GaAlN2 [I-42d] was studied in MN15, where its computed Eg^dir equals 5.970 eV.